First-principles data

## NaPbNdIrO6 [P21]
DFT (r2SCAN) results
remark: 4f moments left out
net magnetization: 0.0 μB per atom